According to HSE06, Ca2SnGeS4 in P2/m, no. 10 has a mean distance from the S site to its 6 nearest neighbours of 2.847 Å.